First-principles data

Formula; Symmetry; Functional; Remark; Formation energy [eV per atom]; observed
Co3Ni; P-6m2; PET-OMat-S (machine-learned potential); -; 0.00; -
rhombohedral B₂O₆PtSr; R3̄; BEEF-vdW; -; -2.08; -
Ba2AgHg4Sb3; P-4m2; BEEF-vdW; doubtful: it includes the strain energy of another functional's geometry; -0.26; -
hexagonal titanium(IV) carbide; P6₃/mmc; MS-B86bl; -; -0.47; TiC (Fm-3m): formation enthalpy = -184.1 kJ/mol (298.15 K, oxygen bomb calorimetry)
orthorhombic Mn-Fe-Pt-Co compound MnFe₃PtCo; Pmm2; TM; doubtful: it includes the strain energy of another functional's geometry; -0.02; -
Mg3Cu4Ga; I4/mmm; r²SCAN+SOC; -; -0.10; -
trigonal WTi₂Se₆ (tungsten titanium selenide); P3̄1m; TM; -; -0.70; -
trigonal ordered Cd₀.₇₅Zn₀.₂₅S₀.₅Se₀.₅; P3m1; DFT (r2SCAN); -; -0.76; -
tetragonal Ru-Ni-Cu compound RuNi₆Cu; P4/mmm; DFT (r2SCAN); -; 0.06; -
monoclinic CLa₂Mn₂Si₂; C2/m; DFT-LDA; doubtful: it includes the strain energy of another functional's geometry; -0.54; -
tetragonal Ti-Cr-Ga compound TiCr₂Ga₅; I4/mmm; DFT (PBEsol); not the ground state; -0.16; -
trigonal AlSbSe₂Te; P3m1; HSE06+D3(BJ); -; -0.52; -
cubic Mg₃Cu₃Sb₄ (magnesium copper antimonide); P4̄3m; DFT (PBEsol); -; -0.02; -
cubic Ba₂BrKO₆; Fm3̄m; DFT-LDA; -; -1.85; -
tetragonal AgCu₂Cl₄ (silver copper chloride); P4̄2m; AM05; -; -0.43; -
triclinic ordered MgPbSb₀.₅P₀.₅As; P1; DFT (r2SCAN); -; -0.21; -